DFT results

Crystal, Space group, Case, Method, Remark, e²qQ/h for ⁶⁹Ga [MHz], Electric field gradient asymmetry parameter, Atomic spin population (Voronoi partitioning) [electrons], N_s↑ − N_s↓ in the atom's PAW sphere [electrons], Atomic p spin population ρ_p (PAW sphere) [electrons], d-projected spin magnetization within the atom's PAW sphere [electrons]
α-gallium(III) nitride, -, "pair made of substitutional manganese on the gallium site and the nitrogen vacancy, charge -1, spin 2, about C1 symmetry, nucleus: Ga with 3 N at 1.95 to 1.98 Å, 2.83 Å from the atom with the most spin", HSE06, may be spin-contaminated, 20.0, 0.45, -0.049, -0.014, -0.013, -0.003
beta-Ga2O3, C2/m, "Sn on Ga's site next to interstitial O, charge 0, spin 1/2, on the Ga site with 6 O at a mean 2.00 Å, about C1 symmetry, nucleus: Ga with 6 O at 1.86 to 2.20 Å, 3.37 Å from the atom with the most spin", HSE06, this charge is never the stable one, -24.9, 0.44, -0.002, -0.002, -0.001, 0.001